Calculated properties

Ba3InRuIrO9 (P6_3mc, no. 186); r2SCAN and HSE06; wavenumber ν̃ of the most intense IR line: 567 cm-1; band strength A of the most intense IR absorption: 3319 km/mol; sum of IR intensities: 14920 km/mol; largest ω_LO among the polar modes: 776 cm-1
RhF3 (Fd-3m, no. 227); r2SCAN meta-GGA; wavenumber ν̃ of the most intense IR line: 559 cm-1; band strength A of the most intense IR absorption: 987 km/mol; sum of IR intensities: 1016 km/mol; largest ω_LO among the polar modes: 616 cm-1
BaNd2ZnO5 (I4/mcm, no. 140); r2SCAN meta-GGA; wavenumber ν̃ of the most intense IR line: 181 cm-1; band strength A of the most intense IR absorption: 1637 km/mol; sum of IR intensities: 6991 km/mol; largest ω_LO among the polar modes: 657 cm-1
PtScF6 (P-1, no. 2); r2SCAN and HSE06; wavenumber ν̃ of the most intense IR line: 462 cm-1; band strength A of the most intense IR absorption: 1151 km/mol; sum of IR intensities: 3508 km/mol; largest ω_LO among the polar modes: 667 cm-1
K2PtSe2 (Immm, no. 71); r2SCAN+rVV10 and r2SCAN; wavenumber ν̃ of the most intense IR line: 217 cm-1; band strength A of the most intense IR absorption: 140 km/mol; sum of IR intensities: 423 km/mol; largest ω_LO among the polar modes: 233 cm-1
Sr2YF8 (P-1); r2SCAN and HSE06; wavenumber ν̃ of the most intense IR line: 242 cm-1; band strength A of the most intense IR absorption: 291 km/mol; sum of IR intensities: 2682 km/mol; largest ω_LO among the polar modes: 458 cm-1
TmNbO4 (C2/c, no. 15); r2SCAN meta-GGA; wavenumber ν̃ of the most intense IR line: 585 cm-1; band strength A of the most intense IR absorption: 1490 km/mol; sum of IR intensities: 6378 km/mol; largest ω_LO among the polar modes: 846 cm-1
Sr2Si5N8 (Pmn2_1, no. 31); r2SCAN meta-GGA; wavenumber ν̃ of the most intense IR line: 800 cm-1; band strength A of the most intense IR absorption: 2612 km/mol; sum of IR intensities: 18056 km/mol; largest ω_LO among the polar modes: 1182 cm-1